PET-OMat-S (machine-learned potential) run on CdSnSb₂ (P3m1) finished: elastic stiffness constant C44 = 11.15 GPa, Hill-averaged Poisson ratio = 0.344, polycrystalline longitudinal sound velocity = 3.094 km s⁻¹, speed of sound (shear waves, polycrystal) = 1.508 km s⁻¹, elastic-constant Debye temperature T_D = 152.1 K